First-principles data

transition-state theory on r2SCAN+rVV10 (no better than guessing on published processes) run on bare W(110) vs. amorphous Si3N4 (4.3 nm⁻² NH2, 4.3 nm⁻² NH), initial uptake of Mo(CO)6 after the inhibitor 1,2,4-triazole (100 Pa; a full layer wherever it stays), precursor supplied at 10 Pa (remark: this method missed its lab check on sticking probabilities; first steps on ideal surfaces, not a film's selectivity; one patch of a glass that a learned potential made; the limits are for a further step that takes 1 s or no time; the slab has a lower form; this approach missed its lab check on selectivity; uptake on W(110) may be too high) finished: lower bound on the uptake rate on W(110) relative to that on Si3N4 at 250 °C, as log10 = 8.5, lower bound on the uptake rate on W(110) relative to that on Si3N4 at 350 °C, as log10 = 7.4, upper limit of the common logarithm of the uptake rate on W(110) divided by that on Si3N4, 250 °C = 10.3, upper limit of the common logarithm of the uptake rate on W(110) divided by that on Si3N4, 350 °C = 9.3